Simulation summary

RPBE gives the hcp Ru(0001) / 4 atomic planes of hcp Ti(0001) / CsCl-type RuAl(110) junction (layers given from bottom to top, coincidence supercell of 12:10:6 surface cells, strain ≤ 3.7%, close-packed directions rotated by 27° then 21° from one crystal to the next) (remark: the same calculation in r2SCAN missed its lab check; an idealized interface; a lower electronic state may exist) a work of adhesion (between the lower Ru and the Ti) of 4.42 J/m² and a work of adhesion (between the Ti and the upper RuAl) of 3.93 J/m².
PBEsol predicts that the CsCl-type IrAl(110) / 4 atomic planes of bcc Ta(110) / CsCl-type IrAl(110) junction (layers given from bottom to top, coincidence supercell of 4:6:4 surface cells, strain ≤ 3.1%, close-packed directions rotated by 16° then 16° from one crystal to the next) (remark: the same calculation in r2SCAN missed its lab check; an idealized interface) has a work of adhesion (between the lower IrAl and the Ta) of 4.38 J/m².
r²SCAN+rVV10 predicts that the bcc Mo(110) / one sheet of h-BN / bcc Mo(110) junction (listed bottom to top, matched 7:9:7 in surface cells, largest strain 1.3%, twist angles 6° then 6° between close-packed rows of neighbouring layers, using the sheet's zigzag rows) (remark: the same calculation in r2SCAN missed its lab check; an idealized interface; a layer is distorted or partly rebuilt) has a work of adhesion (between the lower Mo and the h-BN) of 1.35 J/m².
r2SCAN predicts that the fcc Cu(111) / 1 atomic plane of rock-salt TiN(001) / fcc Cu(111) junction (listed from the bottom up, matched at 5:3:5 surface cells, strained by up to 2.3%, each crystal's close-packed rows turned from the last one's by 14° then 14°, the two leads aligned) (remark: this method missed its lab check; an idealized interface) has a work of adhesion (between the lower Cu and the TiN) of 1.67 J/m².
RPBE predicts that the stack of N-terminated rock-salt TaN(111) (bottom) and fcc Rh(111) (top) (listed bottom to top, common cell with 3:4 surface unit cells, peak strain 0.1%, successive crystals' close-packed directions rotated 30°) (remark: the same calculation in r2SCAN missed its lab check; an idealized interface; a layer is distorted or partly rebuilt; counted to the lower form of the bare face) has a work of adhesion (between the lower TaN and the upper Rh) of 2.36 J/m².
RPBE predicts that the N-terminated rock-salt TaN(111) / fcc Al(111) junction (listed from the bottom up, matched at 13:16 surface cells, strained by up to 0.4%, each crystal's close-packed rows turned from the last one's by 14°) (remark: the same calculation in r2SCAN missed its lab check; an idealized interface; a layer is distorted or partly rebuilt; counted to the lower form of the bare face) has a work of adhesion (between the lower TaN and the upper Al) of 1.00 J/m².